At the optB88-vdW//rev-vdW-DF2 level, the bond scission of adsorbed CH3NHCHCH2 that gives CH3NHCCH2* and H* on ruthenium (0001) (remark: the same calculation in rev-vdW-DF2 missed its lab check) shows an activation energy from the adsorbed reactant of 0.36 eV and an apparent activation barrier, referenced to the gas-phase reactant of -1.61 eV. At the optB88-vdW//rev-vdW-DF2 level, MoCl2* dissociation to MoCl* + Cl* on I/Mo(110) with 6.2 I atoms/nm² (periodic surface cell of 1.12 square nanometres) (remark: the same calculation in rev-vdW-DF2 missed its lab check on clean surfaces' barriers) shows an activation energy from the adsorbed reactant of 0.43 eV, an Ea of the reverse step, with the products adsorbed apart as the reference of 0.94 eV and a transition-state destabilization relative to the clean surface, both energies referenced to the gas (positive = less stable) of 1.75 eV. According to optB88-vdW//rev-vdW-DF2, the bond scission of adsorbed CH2CHCH2O that gives CH2CHCHO* and H* on rhodium (111) (remark: the same calculation in rev-vdW-DF2 missed its lab check) has an activation energy from the adsorbed reactant of 0.30 eV.